We ran HSE06 on interstitial O in α-quartz SiO2 in P3221 (charge -1, spin 1/2, about C1 symmetry, nucleus: O with 2 Si at 1.60 Å, 2.73 Å from the atom with the most spin) and found that its integrated p spin density inside the atomic PAW sphere is 0.007 electrons.

We ran HSE06 on As_Hf in monoclinic HfO2 in P21/c, monoclinic (charge 0, spin 1/2, about C1 symmetry, nucleus: O with 1 As at 1.81 Å and 2 Hf at 2.12 to 2.14 Å, 1.81 Å from the atom with the most spin) (remark: this charge is never the stable one) and found that its integrated p spin density inside the atomic PAW sphere is 0.044 electrons.

When Ge on Al's site next to a vacancy of Al in alpha-Al2O3 in R-3c (charge 0, spin 1, about C1 symmetry, nucleus: O with 3 Al at 1.77 to 1.85 Å, 3.11 Å from the atom with the most spin) is calculated with HSE06 (remark: the ground state is unsure), the integrated p spin density inside the atomic PAW sphere is 0.048 electrons.